Simulation summary

Formula, Space group, Theory, Remark, Energy relative to the R3m structure [meV/atom]
2H-NbS2, P63/mmc, PET-OMAD-S (machine-learned potential), doubtful: it includes the strain energy of another functional's geometry, 3.31
GeC, P-6m2, optB88-vdW, doubtful: it includes the strain energy of another functional's geometry, 1204
orthorhombic ZnSnN2, Pna21, r2SCAN+D3(BJ), -, -121.0
trigonal SrNiPdSi, P-3m1, SCAN, doubtful: it includes the strain energy of another functional's geometry, 1.22